When BaMgPb (P4/nmm) is calculated with DFT-PBEsol, the bulk modulus B0 is 31 GPa.
When AgCu2Al4 (I4mm) is calculated with EAM (force field), the bulk modulus B0 is 107 GPa.
When Ba₂Ta₂O₇ (C2/m) is calculated with MACE-MPA-0 (machine-learned potential), the bulk modulus B0 is 55 GPa.
We ran DFT-PBEsol on Y₂Pt₆Al (C2/m) and found that its bulk modulus B0 is 176 GPa.
We ran PET-OMat-S (machine-learned potential) on Ca₂Pd (P6̄2m) and found that its bulk modulus B0 is 37 GPa.
When Zr4Zn2In5 (P2/m) is calculated with DFT-HSE06, the bulk modulus B0 is 97 GPa.
When K4Pd2TeSe3 (Cm) is calculated with DFT-HSE06, the bulk modulus B0 is 27 GPa.
When Sc₆Hf₃TiN₈ (Cm) is calculated with MACE-MPA-0 (machine-learned potential), the bulk modulus B0 is 162 GPa.